4H-SiC, H dopant on a C site (H_C), 4H polytype, H displaced from the quasi-cubic C site, q = +1, defect density 1e20 cm^-3, without phonon-carrier scattering, orientation-averaged; r2SCAN + T-matrix and Boltzmann transport (remark: this method missed its lab check on dopants that give free carriers; the defect's scattering is probably a little low); κ_lat(200 K): 174 W/mK; κ_lat(400 K): 99.2 W/mK; κ_lat(600 K): 74.1 W/mK